Computed values

formula & symmetry & system & theory & remark & result \\
\hline
AlCl3F(ads) on RuAl(100) with Al termination & - & - & RPBE//rev-vdW-DF2 & the same calculation in rev-vdW-DF2 missed its lab check & formation energy (against Al(s), HCl(g), HF(g) and H2(g)) -6.60 eV \\
hydroxylated α-cristobalite SiO$_2$(101) (single silanols, 4.9 OH/nm²) & - & band of the skeletal bend at CH bonded to two C and Hf (mixed with the bend of CH bonded to two C and Hf; skeletal bend at HfH bonded to five C, N and O; the higher in wavenumber of 2 such; 2 modes per cell) at the reacting site after the step O-Hf(C5H5)(NMe2)2* → O-HfH(C5H5)(NMe2)* + MeN=CH2 (earlier: HfCp(NMe2)3 binds at O-H and loses NMe2 as HNMe2), 1.6 nm² supercell & rev-vdW-DF2 & not checked against measurements; the product may have lower forms & infrared intensity (per cell, field normal to the surface) 2.8 km/mol \\
interstitial H near the interface of Al2O3 on Al0.25Ga0.75N(0001) & - & 1.2 Å into the amorphous Al2O3 from interface 1, the Ga face, (0001), of Al0.25Ga0.75N against Al2O3, bonded to 1 O at charge +1, bonded to 1 Al at charge -1 & HSE06 & one site in one model; the H stays a proton, with its electrons on the stack's own atoms & net spin moment (charge state 0) 1 μB; length of the H atom's shortest bond, to O (charge state 0) 0.965 Å; intrinsic atomic orbital (IAO) charge of the H atom (charge state 0) 0.39 e; largest Hirshfeld spin of one atom, on Ga (charge state 0) 0.42 μB \\
monoclinic hafnium oxide & - & interstitial vanadium diffusion, path: the lowest for long-range travel along one line, charge +2 & r2SCAN & a rival form or path lies close; the supercell may bias an open shell's anisotropy; it may have changed its form; not checked against measurements & migration barrier at +2% biaxial strain in the (001) plane 2.248 eV \\
amorphous multicomponent oxide with In, Ga and Zn cations in a mole ratio of 1:2:1 & - & O atom (bonded to 1 In, 2 Ga and 1 Zn at 1.96 to 2.17 Å), quenched structure 1, no defects & r2SCAN & such values missed their lab check; a learned potential made the glass & quadrupole coupling C_Q of ¹⁷O 1.73 MHz; field-gradient asymmetry η 0.18 \\
amorphous SiOCN containing 11 atomic percent hydrogen (modeled as Si$_{40}$O$_{40}$N$_{18}$C$_{10}$H$_{14}$) & - & reaction Si-C + H2 → Si-H + H-C of one molecule with one Si-C bond, at one 1.83 Å bond picked as typical, with the attacked Si bonded to 1 O, 1 N and 2 C, and the leaving C to 4 Si at angles of 105°, 107° and 117° to the bond & rev-vdW-DF2 on r²SCAN+rVV10 geometries & barely checked against measurements; the glass is a bond-switching model; other bonds change too; probably about 0.2 eV too low, to judge by coupled cluster on molecules & transition-state energy (relative to the free gas and the empty glass) 3.09 eV; activation barrier (from the molecule's lowest state beside the bond) 3.25 eV \\
dissociation of Ti(CH$_3$)* into Ti(CH$_2$)* and H* on the Si-terminated TiSi(210) surface (lattice parameters b < c < a) & - & - & harmonic transition-state theory on r²SCAN+rVV10//rev-vdW-DF2 & the same calculation in rev-vdW-DF2 missed its lab check on barriers & log10 of the forward rate constant in s⁻¹ (200 °C) 1.7; log10 of the forward rate constant in s⁻¹ (300 °C) 3.7; log10 of the forward rate constant in s⁻¹ (400 °C) 5.1; log10 of the backward rate constant in s⁻¹ (300 °C, per site at unit coverages) 6.9 \\
Ru(0001) (clean) & - & band of the in-plane vibration of H bonded to three Ru (the lower in wavenumber of 2 such; one mode per cell) at the reacting site after the step EtSH → SEt* + H* (EtSH dissociates at a bond to H), 1.0 nm² supercell & r²SCAN+rVV10 & not checked against measurements; the product may have lower forms & infrared intensity (per cell, field normal to the surface) 0.0 km/mol \\
single Pd atom on freestanding 1T-SnS$_2$ monolayer with two S vacancies at nearest sites on opposite faces & - & - & r²SCAN+rVV10 & this method missed its lab check & binding energy (at its deepest site, against the free atom, positive if bound) 4.85 eV; energy relative to the free atom (at the transition state for passing through) -3.29 eV; energy relative to bulk Pd (at its deepest site) -0.41 eV; energy relative to bulk Pd (at the transition state for passing through) 1.15 eV; energy relative to an adatom on the pristine sheet (at its deepest site) -1.26 eV; energy relative to an adatom on the pristine sheet (at the transition state for passing through) 0.30 eV \\
InGaZnO$_4$ (IGZO) & P2/m, monoclinic & F–F defect pair (F$_{i}$–F$_{O}$), ordered cations, ground-state configuration in each charge state & HSE06 & the supercell may bias an open shell's anisotropy; not checked against measurements & change in formation energy at a hydrostatic volume change of -1.5% (charge +2, Fermi level at the valence band top) 265 meV; change in formation energy at a hydrostatic volume change of +1.5% (charge +2, Fermi level at the valence band top) -264 meV; change in formation energy at -2% biaxial strain in the (001) plane (charge +2, Fermi level at the valence band top) 265 meV; change in formation energy at +2% biaxial strain in the (001) plane (charge +2, Fermi level at the valence band top) -192 meV; change in formation energy at -1% strain under uniaxial stress along [100] (charge +2, Fermi level at the valence band top) 50 meV; change in formation energy at +1% strain under uniaxial stress along [100] (charge +2, Fermi level at the valence band top) -47 meV \\
gaseous BiOCl & - & name: chlorooxobismuth & ωB97M-V without VV10//ωB97X-D3(BJ) & not checked against measurements & mean static electronic polarizability 8.76 Å³ \\
amorphous In-Ga-Zn oxide (In:Ga:Zn = 10:1:1) & - & In atom (bonded to 6 O at 2.10 to 2.59 Å), defect-free, quenched sample 2 & r²SCAN with semicore states & such values missed their lab check, which had only other elements; a learned potential made the glass & quadrupole coupling C_Q of ¹¹⁵In -259 MHz \\
gas-phase reaction Rh(MeCp)(C2H4)2 → Rh(C2H4)2 + MeCp & - & - & a collision-limit estimate on r²SCAN-D4//PBE0-D3(BJ) & not checked against measurements & log10 of an upper bound on the high-pressure rate constant in s⁻¹ (200 °C) -15.6; log10 of an upper bound on the high-pressure rate constant in s⁻¹ (300 °C) -9.3; log10 of an upper bound on the high-pressure rate constant in s⁻¹ (400 °C) -4.9 \\
bcc tungsten (110) junction with a 7-atomic-plane Ti-terminated rock-salt TiN(111) liner & - & stacking listed from the bottom, 10:9:10 coincidence supercell, up to 1.3% strain, close-packed rows aligned & r2SCAN & this method missed its lab check; an idealized interface & work of adhesion (between the TiN and the upper W) 5.47 J/m² \\
diamond cubic silicon & - & substitutional Cd dopant & HSE06 & - & emission width at 300 K (electron capture at charge 0) 0.23 eV \\
SiC (silicon carbide) & P6$_3$mc, hexagonal & interstitial Cu at the (5,3) triple Shockley stacking fault on the (0001) plane, 4H, Zhdanov sequence towards the Si face, q = +1 & r²SCAN (VASP) & - & Bader charge of Cu (on the lowest site in or beside the fault) 0.3 e; shortest Cu-C distance (on the lowest site in or beside the fault) 1.966 Å; Bader charge of Cu (far from the fault) 0.3 e; shortest Cu-C distance (far from the fault) 1.963 Å \\